Computed values

[Hf(HPO4)(OH)(H2O)4]+ in aqueous media, pentagonal bipyramidal, singlet, ligand bound by 2 phosphoryl O, protonated at phosphoryl O; ligand, in any protonation state: phosphate by B3LYP-D4/C-PCM with no outer waters -> bond length from Hf to the ligand's phosphoryl O 2.154 Å, bond length from Hf to hydroxide 1.926 Å, shortest bond length from Hf to water 2.243 Å, longest bond length from Hf to water 2.288 Å